Q: What does PBEsol give for La2Ni4P3 (I-4m2)?
A: The lowest optical phonon at the zone centre (negative if imaginary) is 85.64 cm⁻¹.

Q: What does PET-OMat-S (machine-learned potential) give for K2LaReN4 (I-4) (remark: doubtful: it relaxed to a cell whose proportions differ from the given one's by over 8%)?
A: The lowest optical phonon at the zone centre (negative if imaginary) is 64.63 cm⁻¹.

Task: estimate the PBEsol result for Pd2AuSn4 (R-3m).
Answer: lowest optical phonon at the zone centre (negative if imaginary) 48.91 cm⁻¹

Task: estimate the MACE-MPA-0 (machine-learned potential) result for Y₂SnN (R3̄m).
Answer: lowest optical phonon at the zone centre (negative if imaginary) 67.79 cm⁻¹

Q: What does PET-OMat-S (machine-learned potential) give for Fe₂Ni₃Cu (P4/mmm)?
A: The lowest optical phonon at the zone centre (negative if imaginary) is 106.5 cm⁻¹.

Q: What does PET-OMAD-S (machine-learned potential) give for ordered In₀.₅Al₀.₅Bi (I4̄2d)?
A: The lowest optical phonon at the zone centre (negative if imaginary) is 29.11 cm⁻¹.

Task: estimate the PET-MAD-S 1.6 (machine-learned potential) result for ordered Ga₀.₆Al₀.₄P₀.₈Sb₀.₂ (Cm).
Answer: lowest optical phonon at the zone centre (negative if imaginary) 67.97 cm⁻¹

Task: estimate the MACE-MPA-0 (machine-learned potential) result for Pd₂NiF₈ (C2/m) (remark: not the ground state).
Answer: lowest optical phonon at the zone centre (negative if imaginary) 73.28 cm⁻¹

Q: What does PET-MAD-S 1.6+D3(BJ) (machine-learned potential) give for SrIn₂N₂ (P6₃/mmc)?
A: The lowest optical phonon at the zone centre (negative if imaginary) is 33.41 cm⁻¹.

Q: What does MACE-MPA-0 (machine-learned potential) give for La₂Pd₆P (R3̄m)?
A: The lowest optical phonon at the zone centre (negative if imaginary) is 64.67 cm⁻¹.

Q: What does PET-OMat-S (machine-learned potential) give for Zr₄RuAlC₂ (P6̄m2)?
A: The lowest optical phonon at the zone centre (negative if imaginary) is 52.73 cm⁻¹.

Task: estimate the PET-MAD-S 1.6 (machine-learned potential) result for HgZn₂SSe₂ (Cm).
Answer: lowest optical phonon at the zone centre (negative if imaginary) 34.76 cm⁻¹

Q: What does MACE-MPA-0 (machine-learned potential) give for Sc5IrNi4 (P4/mmm)?
A: The lowest optical phonon at the zone centre (negative if imaginary) is 48.43 cm⁻¹.

Task: estimate the PET-OMat-S (machine-learned potential) result for SrPd₄In₆ (I4̄2m).
Answer: lowest optical phonon at the zone centre (negative if imaginary) 43.85 cm⁻¹

Q: What does PET-MAD-S 1.6 (machine-learned potential) give for Zr₂TaGe₆ (C222)?
A: The lowest optical phonon at the zone centre (negative if imaginary) is 94.93 cm⁻¹.

Task: estimate the PBEsol result for ordered Mg₀.₂Zn₀.₈Rh (P4/mmm).
Answer: lowest optical phonon at the zone centre (negative if imaginary) 69.50 cm⁻¹